We ran WC on chalcopyrite GaCuSe2 (biaxially strained by +1.6% in the (110) plane) (remark: doubtful: the gap is so narrow that the bands may be crossed or inverted) and found that its calculated direct band gap is 0.063 eV. As measured, unstrained GaCuSe2 (chalcopyrite, I-42d) has a band gap of 1.7 eV. We ran evGW@r2SCAN on LaRbSe2 (R-3m) and found that its calculated direct band gap is 4.407 eV. When Bi2Ba2O5 (P21/c) is calculated with HSE06, the calculated direct band gap is 3.016 eV. When C2As2F12N2Te4 (P21/c) is calculated with HSE06+D3(BJ), the calculated direct band gap is 2.160 eV. We ran vdW-DF2 on ordered Rb0.5K0.5ClF6 (R-3) (biaxially strained by -2% in the (11-20) plane) and found that its calculated direct band gap is 3.334 eV. When KNaPH (P3m1) (+3% uniaxial strain along [11-20]) is calculated with HSEsol, the calculated direct band gap is 1.962 eV and the hole effective mass mh* harmonically averaged over directions is 1.088 m_e. When CdMg3CsP3 (Pmm2) (in the unit cell of CsMg3CdAs3) is calculated with PBEsol, the calculated direct band gap is 1.297 eV. When ordered PtGeTe0.5Se0.5 (P21) is calculated with HSE06, the calculated direct band gap is 1.095 eV. When kyanite (Al2SiO5) is calculated with rMGGAC, the calculated direct band gap is 7.138 eV. Measurements on it find a band gap of 9.4 eV (kyanite, 300 K, normal-incidence specular reflectance). We ran HSE06 on ordered PbS0.25Se0.75 (R-3m) and found that its calculated direct band gap is 0.818 eV. We ran LDA on B2SbAs (Cm) (+3% uniaxial strain along [100]) and found that its calculated direct band gap is 0.474 eV. We ran HSE06 on NbGaO4 (C2/m) (+4.5% (001) biaxial strain, out-of-plane dimension fixed) and found that its calculated direct band gap is 5.066 eV. We ran HSE12s on C4MnNS5 (C2/c) and found that its calculated direct band gap is 1.974 eV. When ordered Mg0.8Hg0.2S (R-3m) is calculated with HSE06, the calculated direct band gap is 2.257 eV. When C2N4O4Te3 (C2/c) is calculated with HSE06+D3(BJ), the calculated direct band gap is 1.171 eV. We ran HSE06 on ReO3-type ScF3 (ε = -3% along [110], all other strain components zero) and found that its calculated direct band gap is 9.412 eV. When SnLi2MgS4 (I-42m) is calculated with r²SCAN, the calculated direct band gap is 2.752 eV. When Hg2PdCs2Cl8 (C2/m) (in the unit cell of Tl2PdHg2Cl8) is calculated with DD-r2SCANH, the calculated direct band gap is 4.492 eV. We ran SCAN on C12H12S4 (P21/c) and found that its calculated direct band gap is 1.686 eV. When WMoSSe3 (Pm) (+1.6% uniaxial strain along [010], other dimensions held) is calculated with mBJ, the calculated direct band gap is 1.370 eV. We ran r²SCAN on Li3Hg2In3Se8 (P-4) and found that its calculated direct band gap is 1.325 eV. We ran HSE06 on Cs4F3Br (Pmmm) and found that its calculated direct band gap is 5.804 eV. When SNF (P-421c) (2 GPa) is calculated with GW (G₀W₀@r2SCAN), the calculated direct band gap is 6.139 eV and the median optical transition energy is 11.79 eV. When C6H11AuCl2S3 (P212121) (uniaxially strained by -1% along [001]) is calculated with r2SCAN+D3(BJ)-ATM, the calculated direct band gap is 3.622 eV.